Within DFT-r2SCAN, chromium gallium carbide (Cr2GaC) (P63/mmc) is found to have a shear elastic modulus of 94.5 GPa and an E of 232 GPa. SiSe (Cmc21) was studied in r2SCAN+D4 (remark: without LO-TO splitting), where its maximum zone-center phonon frequency (no LO-TO splitting) equals 526 cm⁻¹. Within r2SCAN+rVV10, MoCu2O5 (C2/m) is found to have a D_calc of 4.85 g/cm^3, an energy above the convex hull of competing phases of 56 meV atom⁻¹ and a cohesive energy of 4.96 eV/atom. MnNiCuO4 (P4322) (temperature: 300, grain: 20) was studied in Boltzmann equation in PET-OMat, on a structure that the potential relaxed and DFT didn't (remark: without scattering by spins), where its mean LTC at room temperature (phonon Boltzmann equation, machine-learned force field) equals 7.72 W/m-K, its maximum directional lattice thermal conductivity κ_lat at room temperature (BTE with MLIP force constants) equals 8.20 W/m-K, its lattice thermal conductivity along the least conductive direction at room temperature (BTE, machine-learned potential) equals 7.48 W/m-K, its κ_ph anisotropy ratio (max/min, 300 K, MLFF + BTE) equals 1.10, its mean phonon thermal conductivity κ_ph at room temperature for isotopically pure material (Boltzmann transport, machine-learned force field) equals 7.77 W/m-K and its κ_L along a at room temperature (MLIP, BTE) equals 7.48 W/m-K. bismuth tellurium iodide (BiTeI) (P3m1) was studied in r2SCAN+D4, where its atomic volume equals 39.0 Å³ per atom. a (110)-oriented AlCuZr4 surface (I422) was studied in DFT-r2SCAN, where its E_surf equals 1.94 J m⁻². scheelite-type scandium orthovanadate was studied in DFT-r2SCAN, where its maximum directional lattice thermal conductivity at room temperature from the Boltzmann transport equation with r2SCAN equals 6.10 W/m-K. Ga3CuP2Se2 (P-4m2) was studied in r2SCAN+rVV10, where its D_calc equals 4.92 g/cm^3, its energy above the convex hull of competing phases equals 8 meV atom⁻¹ and its cohesive energy equals 3.75 eV/atom. InTb2Ge2 (P4/mbm) was studied in DFT-r2SCAN, where its width of the hyperbolic energy window equals 0.00 eV, its chroma C* equals 5, its lightness L* equals 78, its a* (CIE 1976 L*a*b*) equals 5, its CIELAB yellow-blue coordinate b* equals -1 and its lowest of the three principal plasma energies equals 3.40 eV. Within r2SCAN+rVV10, Cd4ZnS5 (R3m) is found to have an atomic volume of 23.8 Å³ per atom. Ba4SnO6 (R-3c) was studied in DFT-r2SCAN, where its total magnetic moment per atom equals 0.00 μ_B/atom. Within DFT-PBEsol, RhCo5 (Cm) is found to have a bulk modulus K of 240 GPa.